Simulation summary

HSE06 on r2SCAN geometries run on low-density amorphous InGaZnO₄ (4.75 g/cm³), In atom (bonded to 4 O; to 5 O without the defect; 2.32 Å from the defect) at an O vacancy (charge +2; the missing O was bonded to 1 In and 2 Zn; nearest metals In at 2.3 Å, Zn at 2.5 Å, Zn at 2.8 Å, Ga at 3.2 Å and Ga at 3.4 Å) (remark: such values missed their lab check, which had only other elements; a learned potential made the glass) finished: ¹¹⁵In nuclear quadrupole coupling constant (C_Q) = 498 MHz
HSE06 on r2SCAN geometries run on amorphous In-Ga-Zn oxide (In:Ga:Zn = 3:1:2), In atom (bonded to 6 O; 3.16 Å from the defect) at interstitial H (charge -1; as H on metal; nearest metals Zn at 1.6 Å, In at 2.1 Å, Zn at 2.6 Å, Zn at 2.7 Å and Zn at 3.1 Å) (remark: such values missed their lab check, which had only other elements; a learned potential made the glass; usually not the lowest form at this charge) finished: ¹¹⁵In nuclear quadrupole coupling constant (C_Q) = -375 MHz